DFT results

Crystal; Case; Functional; Remark; Log10 of the zero-point-corrected forward rate per second (at 125 °C); Log10 of the zero-point-corrected forward rate per second (at 400 °C)
Si•(O₂Si) dangling bond near the Si(001)/SiO2 boundary in interface model 2; 0.9 Å into the amorphous SiO2 from interface 1, total charge 0, reaction: Si• + H2 → Si-H + H; HSE06 + transition-state theory with a kT/h prefactor; "one path at one site in one model; an end point may not be fully relaxed; this method missed its lab check"; 2.8; 7.2